DFT results

HSE06 predicts that monoclinic C12H14CdCl4N2 (No. 14) has a calculated band gap of 4.33 eV.